Q: What does HSE06 ΔSCF on r²SCAN geometries give for an In atom (neighbours O at 2.10, 2.15, 2.23, 2.32 and 2.50 Å; H at 1.77 Å; nearest metal Zn at 2.78 Å; 1.77 Å from the defect) at an O vacancy holding one H (charge -1; as H on metal; the missing O was bonded to 2 In and 1 Ga; nearest metals Ga at 1.7 Å, In at 1.8 Å, In at 2.2 Å, Ga at 3.3 Å and Zn at 3.5 Å) in amorphous InGaZnO4 (cooled at 3 K/ps) (remark: not checked against measurements; a learned potential made the glass; it may ionize in a larger cell; metals trap two of the electrons, and in HSE06 such forms are almost never as stable as charge +1; without the cell's charged background, about 0.2 eV higher per unit of positive charge)?
A: The E<sub>B</sub>(In 3d) − ⟨E<sub>B</sub>(In 3d, defect-free film)⟩ is -0.33 eV.